Calculated properties

- Ni substituting for Ru at the Σ5 (210)[001] symmetric tilt grain boundary in CsCl-type RuAl, substituting for Ru 2.0 Å from the boundary plane, one solute atom per 1.19 nm²: r²SCAN (remark: not checked against measurements) segregation energy relative to a substitutional site in bulk RuAl (negative = favorable segregation) 0.24 eV
- Ni on the Ru site at the coincidence interface between RuAl(110) and O-terminated α-quartz SiO2(0001), solute replacing the most open Ru atom, one per 1.26 nm², 10:6 surface-cell coincidence, 0° rotation, strain on SiO2 1.1% and -1%: r²SCAN (remark: not checked against measurements; an idealized interface, with no sites tried inside the SiO2; the partner has distorted; the host has moments that may be an artifact; the interface was relaxed in a higher electronic state) segregation energy relative to a substitutional site in bulk RuAl (negative = favorable segregation) -0.54 eV